Calculated properties

At the SevenNet-l3i5+D3(BJ) (machine-learned potential) level, ScIn3O6 (R32, no. 155) (R32 site ordering, fraction of unlike pairs = 38%) shows a ΔE vs. R3 order of 0.478 meV per atom. At the PBE level, TaMoN (P4/nmm, no. 129) (under biaxial strain of -0.75% in the (110) plane) shows a density of states within about 0.2 eV of the Fermi energy of 0.248 states/eV per atom, a strain energy of 2.869 meV per atom and a half-trace of the in-plane stress tensor (compression negative) of -5.093 GPa. According to r²SCAN0, GaB3N2P2 (Pmm2) has a theoretical band gap of 1.81 eV. According to SCAN, LaAlO3 (Imma) (remark: doubtful: it includes the strain energy of another functional's geometry) has a relative energy vs. the R-3c polymorph of -0.03 meV per atom.